Computed values

- Ag3Cu2NiSn2 (space group Pmm2), under biaxial strain of -1.5% in the (001) plane: MACE-MPA-0 (machine-learned potential) volume per atom 16.6 A^3/atom
- ordered Ba0.5Sr0.5Zr0.5Ti0.5O3 (space group F-43m), under biaxial strain of -1% in the (001) plane: DFT-PBE volume per atom 13.5 A^3/atom